According to r2SCAN meta-GGA, tetragonal FeTi10Sb5 (I422, no. 97) has a shear modulus of 66 GPa and a Young's modulus of 168 GPa.
At the r2SCAN meta-GGA level, tetragonal CoTi4Sb2 (I4/mcm, no. 140) (remark: the magnetic order is undecided) shows a largest atomic moment of 0.35 μB, a magnetisation of 0.00 T, a size of the spin polarisation at Fermi level of 0.00 % and a lead of parallel spins over the best other order of -2 meV per magnetic atom.
At the r2SCAN meta-GGA level, the orthorhombic Al5Ni3Hf2 (021) surface (Cmc21, no. 36) (spin-paired calculation) shows a surface energy of 2.03 J/m2.
According to r2SCAN meta-GGA, orthorhombic SnMg2GeN4 (Pmn21, no. 31) has a density of 4.82 g/cm³, an energy above competing phases of 19 meV/atom and a cohesive energy of 4.31 eV/atom.